DFT results

r2SCAN shifted to the HSE06 gap run on AgVF₆ (silver vanadium fluoride) (space group R3̄) finished: calculated onset–gap separation (E_onset − E_gap) = 0.00 eV, direct optical absorption onset E_onset at 10 μm⁻¹ = 2.24 eV, optical absorption coefficient for vertical transitions at a wavelength of 589 nm = 0.00 per μm, photovoltaic efficiency limit of a 0.5 μm film from direct optical transitions = 16.5 %
r2SCAN+rVV10 shifted to the HSE06 gap run on RaPb₅S₆ (radium lead sulfide) (space group C2/m) finished: calculated onset–gap separation (E_onset − E_gap) = 0.24 eV, direct optical absorption onset E_onset at 10 μm⁻¹ = 2.29 eV, optical absorption coefficient for vertical transitions at a wavelength of 589 nm = 5.4 per μm, photovoltaic efficiency limit of a 0.5 μm film from direct optical transitions = 23.7 %